Task: estimate the r2SCAN ΔSCF on r2SCAN+rVV10 geometries result for a surface Zn atom (bonded to 3 O, and to O of the adsorbate; 0.1 Å above the adsorbate-free surface's top heavy atom) beside the adsorbed product of the step MeOH → OMe* + H* (MeOH dissociates at a bond to H) on bare wurtzite ZnO(10-10) (coverage 0.75 per nm²) (remark: the product may have lower forms).
Answer: Zn 2p3/2 BE shift from the substrate signal 0.09 eV, initial-state term of ΔE<sub>B</sub>(Zn 2p3/2) relative to the substrate line -0.12 eV and relaxation contribution to the Zn 2p3/2 chemical shift with respect to the substrate peak 0.21 eV